| Compound | Space group | System | Functional | Remark | Distance between the Ge-Ge neighbours that the load stretches most (at 36.8% shear strain) [Å] |
|---|---|---|---|---|---|
| Ge | Fd-3m, #227 | ordered alloy formed by replacing 1 out of every 16 Ge atoms with Se, cell formula Ge15Se, SG F-43m, charge 0, shear plane (111), shear direction [11-2], other σij = 0 | r2SCAN meta-GGA | past the peak, where the crystal may have given way | 2.617 |